Computed values

We ran HLE17 on CuHg₂AlTe₄ [I4̄2m, tetragonal] and found that its mean electron mass is 0.07 m_e.

We ran PBEsol on KLi2Sb [R3m] and found that its mean electron mass is 0.18 m_e.

We ran WC on RbLiSeO₄ [F4̄3m, cubic] and found that its mean electron mass is 0.69 m_e.

When Ca₂MgTe₃ [P3̄m1, trigonal] is calculated with SCAN+rVV10, the mean electron mass is 0.39 m_e.

We ran r²SCAN on Lu₂NbVO₈ [I4̄, tetragonal] and found that its mean electron mass is 3.06 m_e.

When Ba₂SrB₂O₆ [R3̄m, rhombohedral] is calculated with PBEsol, the mean electron mass is 0.52 m_e.

We ran LDA on Sc₃InGaN₅ [Imm2, orthorhombic] (remark: doubtful) and found that its mean electron mass is 0.44 m_e.

When Sc2GaAlN4 [C2/m] is calculated with MS0 (remark: doubtful), the mean electron mass is 0.47 m_e.

When Pb₂CdS₃ [Immm, orthorhombic] is calculated with HSE06 (remark: doubtful), the mean electron mass is 0.21 m_e.

We ran PBEsol on Al₄PAs₃ [P4̄m2, tetragonal] and found that its mean electron mass is 0.30 m_e.

We ran vdW-DF-cx on Cd2Pb3S3Se2 [Imm2] and found that its mean electron mass is 0.84 m_e.

We ran LDA on MgZnSeTe [R3m] and found that its mean electron mass is 0.12 m_e.

When PoTe₃Cl₄ [Cm, monoclinic] is calculated with r²SCAN+D3(BJ)-ATM, the mean electron mass is 0.24 m_e.

When PbCdSSe [R3m, rhombohedral] is calculated with r²SCAN, the mean electron mass is 0.22 m_e.

When K₂CrH₅ [P4/mmm, tetragonal] is calculated with PBEsol (remark: not the ground state; doubtful), the mean electron mass is 0.69 m_e.

When Rb₂AgZrOF₅ [I4mm, tetragonal] is calculated with r²SCAN+D3(BJ)-ATM, the mean electron mass is 0.56 m_e.

We ran LDA on Ca₄BiTe₂Br [I4/mmm, tetragonal] (remark: doubtful) and found that its mean electron mass is 0.37 m_e.

We ran PBEsol+D4 on Al2NP [P-4m2] and found that its mean electron mass is 0.33 m_e.

When Cu₂CdSiS₄ [I4̄2m, tetragonal] is calculated with PBEsol, the mean electron mass is 0.17 m_e.

When Be₂Sn₂PAs₃ [C2, monoclinic] is calculated with PBEsol, the mean electron mass is 0.30 m_e.

When BeMg3S2Se2 [R3m] is calculated with r²SCAN (remark: doubtful), the mean electron mass is 0.41 m_e.

When Mg₂ZrTiO₆ [C2/m, monoclinic] is calculated with PBEsol (remark: doubtful), the mean electron mass is 0.91 m_e.

We ran TM on Ca₂SiGeO₆ [Fm3̄m, cubic] and found that its mean electron mass is 0.30 m_e.

When Cd2HgMgTe4 [Pmm2] is calculated with PBEsol, the mean electron mass is 0.06 m_e.

When RbNaMg₂P₂ [P4mm, tetragonal] is calculated with LDA+SOC, the mean electron mass is 0.19 m_e.

We ran r²SCAN on ScY₂N₃ [Immm, orthorhombic] (remark: doubtful) and found that its mean electron mass is 0.22 m_e.

We ran PBEsol on CuGaCl₄ [I4̄, tetragonal] and found that its mean electron mass is 0.50 m_e.

We ran MVS on CsTlGeCl₅Br [Imm2, orthorhombic] and found that its mean electron mass is 0.59 m_e.

When CaCu₂Te₂ [P3̄m1, trigonal] is calculated with PBEsol, the mean electron mass is 0.42 m_e.

When Al₅P₃As₂ [I4̄m2, tetragonal] is calculated with r²SCAN (remark: doubtful), the mean electron mass is 0.37 m_e.

When CaBeAsH [P3m1] is calculated with PBEsol, the mean electron mass is 0.63 m_e.

When Hf₂Pt₂GeSn [R3m, rhombohedral] is calculated with LDA, the mean electron mass is 0.88 m_e.